Q: What does r2SCAN+rVV10 give for HCl on a fluorinated bixbyite Y$_{2}$O$_{3}$(111) slab with 9.3 surface F per nm² (coverage 0.52 per nm², intact) (remark: one of several forms of this termination; at best metastable, as a reacted form is lower in r2SCAN+rVV10; a bond of the surface opens)?
A: The adsorbate charge state from Bader charge analysis (net charge, electron gain negative) is -0.06 e and the change in vacuum level on adsorption is 0.22 eV.

Task: estimate the r2SCAN+rVV10 result for PhSH adsorbed on Ru(0001), with a quarter layer of O in hcp hollows (2×2) (coverage 0.99 per nm², intact) (remark: at best metastable, as a reacted form is lower in r2SCAN+rVV10).
Answer: adsorbate charge state from Bader charge analysis (net charge, electron gain negative) 0.15 e and work function change upon adsorption -0.86 eV

Q: What does r2SCAN+rVV10 give for N adsorbed on Ge(100)-(2×1):H, one H per dimer atom (coverage 0.78 per nm²) (remark: at best metastable, as a reacted form is lower in r2SCAN+rVV10; a bond of the surface opens)?
A: The adsorbate charge state from Bader charge analysis (net charge, electron gain negative) is -1.22 e, the change in vacuum level on adsorption is 0.30 eV and the unsigned net spin moment of the adsorbate by Hirshfeld population analysis is 0.54 μ_B.

Task: estimate the r2SCAN+rVV10 result for Sn(NMe2)4 adsorbed on Si0.5Ge0.5(100)-(2×1), with one H on each dimer atom (coverage 0.82 per nm², intact) (remark: one random arrangement of the alloy; at best metastable, as a reacted form is lower in r2SCAN+rVV10).
Answer: adsorbate charge state from Bader charge analysis (net charge, electron gain negative) 0.00 e and change in vacuum level on adsorption -0.22 eV

Q: What does rev-vdW-DF2 give for CH$_{2}$CHCH$_{2}$-precovered Mo(110) (2.7 CH$_{2}$CHCH$_{2}$ per nm²) with adsorbed OH (1.12 nm² cell)?
A: The sum of net atomic Bader charges over the adsorbate is -0.66 e, the adsorption-induced work function change is -0.28 eV and the upper end of the adsorbate's harmonic vibrational spectrum is 3590 cm^-1.

Q: What does rev-vdW-DF2 give for CH3C(O)CHC(O)CH2O adsorbed on Cu(111)?
A: The sum of net atomic Bader charges over the adsorbate is -1.30 e, the Δφ on adsorption at 0.9 nm² per adsorbate is -0.90 eV and the upper end of the adsorbate's harmonic vibrational spectrum is 3093 cm^-1.

Q: What does r2SCAN+rVV10 give for the SiH$_{2}$I$_{2}$ adsorption complex on an amorphous SiO$_{2}$ surface carrying Si-CH$_{3}$ groups (4.1 groups/nm²) (coverage 0.69 per nm², intact) (remark: one small patch, and a learned potential made the glass)?
A: The adsorbate charge state from Bader charge analysis (net charge, electron gain negative) is 0.03 e and the change in vacuum level on adsorption is 0.18 eV.

Q: What does r2SCAN+rVV10 give for C2H4 adsorbed on Si(100)-(2×1), with one NH2 and one H on each dimer, and every NH2 on the same side of the row (coverage 0.85 per nm², intact) (remark: at best metastable, as a reacted form is lower in r2SCAN+rVV10)?
A: The adsorbate charge state from Bader charge analysis (net charge, electron gain negative) is 0.00 e and the change in vacuum level on adsorption is -0.07 eV.

Q: What does rev-vdW-DF2 give for Cu(cyclo[CH2CH2CHCHCH2CHCHCH])(hfac) adsorbed on Al-terminated θ-CuAl2(001) (hfac: hexafluoroacetylacetonate) (remark: a pose with a barely broken bond is lower; some starts fell apart, so it may be short-lived)?
A: The sum of net atomic Bader charges over the adsorbate is -3.19 e, the Δφ on adsorption at 1.83 nm² per adsorbate is 0.00 eV and the upper end of the adsorbate's harmonic vibrational spectrum is 3081 cm^-1.

Q: What does rev-vdW-DF2 give for the CH$_{3}$C(CH$_{2}$)(CH$_{3}$)N adsorbate on the Si termination of hexagonal MoSi$_{2}$(10$\bar{1}$1)?
A: The sum of net atomic Bader charges over the adsorbate is -1.71 e, the Δφ on adsorption at 1.07 nm² per adsorbate is -0.61 eV and the upper end of the adsorbate's harmonic vibrational spectrum is 3019 cm^-1.

Q: What does r2SCAN+rVV10 give for CF3COOH adsorbed on amorphous Si2N2O with 1.7 NH2, 3.4 OH and 3.4 NH per nm² (coverage 0.85 per nm², intact) (remark: one small patch, and a learned potential made the glass; the surface is metastable, as it has a lower form; at best metastable, as a reacted form is lower in r2SCAN+rVV10)?
A: The adsorbate charge state from Bader charge analysis (net charge, electron gain negative) is -0.05 e and the change in vacuum level on adsorption is 0.26 eV.

Q: What does rev-vdW-DF2 give for Rh(EtCp) adsorbed on Rh(111) precovered with 3.0 I per nm² (1.01 nm² cell)?
A: The sum of net atomic Bader charges over the adsorbate is 0.22 e, the adsorption-induced work function change is -0.51 eV and the upper end of the adsorbate's harmonic vibrational spectrum is 3148 cm^-1.

Q: What does r2SCAN+rVV10 give for SiH$_{3}$Cl adsorbed on bare TiSi$_{2}$(001), Strukturbericht type C54 (coverage 0.64 per nm², intact) (remark: the thin slab distorts; the surface is metastable, as it has a lower form; at best metastable, as a reacted form is lower in r2SCAN+rVV10)?
A: The adsorbate charge state from Bader charge analysis (net charge, electron gain negative) is -0.77 e and the work function change upon adsorption is 0.57 eV.

Q: What does r2SCAN+rVV10 give for CF on an a-Al$_{2}$O$_{3}$ surface with an OH density of 7.2 nm⁻² (coverage 0.90 per nm², intact) (remark: one small patch, and a learned potential made the glass; the surface is metastable, as it has a lower form; at best metastable, as a reacted form is lower in r2SCAN+rVV10; a bond of the surface opens)?
A: The adsorbate charge state from Bader charge analysis (net charge, electron gain negative) is -0.21 e, the change in vacuum level on adsorption is 0.28 eV and the unsigned net spin moment of the adsorbate by Hirshfeld population analysis is 0.68 μ_B.

Q: What does rev-vdW-DF2 give for CH$_{2}$C(CH)CH$_{2}$/ε-TaN(10$\bar{1}$1) (N-terminated surface)?
A: The sum of net atomic Bader charges over the adsorbate is -1.27 e, the Δφ on adsorption at 1.12 nm² per adsorbate is 0.02 eV and the upper end of the adsorbate's harmonic vibrational spectrum is 3099 cm^-1.

Task: estimate the r2SCAN+rVV10 result for hexafluorobutadiene adsorbed on TiN(111), with a full layer of O in the places of the next N, and H on one O in three (coverage 1.08 per nm², intact) (remark: an idealized termination; at best metastable, as a reacted form is lower in r2SCAN+rVV10).
Answer: adsorbate charge state from Bader charge analysis (net charge, electron gain negative) -0.02 e and work function change upon adsorption 0.05 eV

Task: estimate the rev-vdW-DF2 result for Co(Me-amd) adsorbed on Co/Si-terminated CoSi2(110) (Me-amd: N,N'-dimethylacetamidinate).
Answer: sum of net atomic Bader charges over the adsorbate -0.60 e, Δφ on adsorption at 1.21 nm² per adsorbate -1.22 eV and upper end of the adsorbate's harmonic vibrational spectrum 3061 cm^-1

Q: What does rev-vdW-DF2 give for CO on Ir(211) with 3.7 preadsorbed O atoms per nm² (1.09 nm² cell)?
A: The sum of net atomic Bader charges over the adsorbate is -0.07 e, the adsorption-induced work function change is 0.02 eV and the upper end of the adsorbate's harmonic vibrational spectrum is 2024 cm^-1.

Q: What does rev-vdW-DF2 give for CH$_{3}$NHCH/W(110)?
A: The sum of net atomic Bader charges over the adsorbate is -0.71 e, the Δφ on adsorption at 1.14 nm² per adsorbate is -0.75 eV and the upper end of the adsorbate's harmonic vibrational spectrum is 3355 cm^-1.

Task: estimate the r2SCAN+rVV10 result for hexafluoroacetylacetone (enol) adsorbed on bare monoclinic HfO2(-111) (coverage 0.76 per nm², intact) (remark: at best metastable, as a reacted form is lower in r2SCAN+rVV10).
Answer: adsorbate charge state from Bader charge analysis (net charge, electron gain negative) -0.24 e and change in vacuum level on adsorption -0.05 eV

Task: estimate the rev-vdW-DF2 result for CH3CH(C)NCHCNC(CH2)CH2 adsorbed on Ni(111).
Answer: sum of net atomic Bader charges over the adsorbate -1.20 e, Δφ on adsorption at 1.32 nm² per adsorbate -0.83 eV and upper end of the adsorbate's harmonic vibrational spectrum 3081 cm^-1

Q: What does r2SCAN+rVV10 give for 1,3-dimethylimidazol-2-ylidene adsorbed on β-Si3N4(0001) with 6.0 F and 6.0 NH per nm² (coverage 0.67 per nm², intact)?
A: The adsorbate charge state from Bader charge analysis (net charge, electron gain negative) is 0.08 e and the change in vacuum level on adsorption is -0.66 eV.

Q: What does rev-vdW-DF2 give for CHCHCCHCH adsorbed on the (111) facet of NiSi$_{2}$ with Si as the terminating layer?
A: The sum of net atomic Bader charges over the adsorbate is -2.11 e, the Δφ on adsorption at 1.15 nm² per adsorbate is -0.37 eV and the upper end of the adsorbate's harmonic vibrational spectrum is 3060 cm^-1.

Q: What does r2SCAN+rVV10 give for SiMe3Cl adsorbed on AlN(0001), with NH2 on three in four of the top Al atoms and NH3 on the rest (coverage 1.00 per nm², intact) (remark: the slab has an unscreened polarization field)?
A: The adsorbate charge state from Bader charge analysis (net charge, electron gain negative) is -0.01 e and the change in vacuum level on adsorption is -0.31 eV.